Simulation summary

Hf2GaC (R-3m), +1.5% uniaxial strain along [11-20] by HISS => density of states within about 0.2 eV of the Fermi level 0.221 states/eV per atom, mean Fermi velocity 6.884 10⁵ m/s, energy relative to the unstrained cell 3.097 meV/atom, uniaxial stress, positive in tension 4.019 GPa